Computed values

When NbMo4SSe9 [Cm] is calculated with r2SCAN (remark: doubtful: it includes the strain energy of another functional's geometry), the ΔHf is -0.81 eV atom⁻¹.
We ran HSE06 on Al5Co2Ni [#107] (remark: doubtful: it includes the strain energy of another functional's geometry) and found that its ΔHf is -0.28 eV atom⁻¹.
When YTi2Ga2 [I4/mmm] is calculated with LDA (remark: doubtful: it includes the strain energy of another functional's geometry), the ΔHf is -0.46 eV atom⁻¹.
When Ta12SnAu3 [Fm-3] is calculated with SG4, the ΔHf is -0.08 eV atom⁻¹.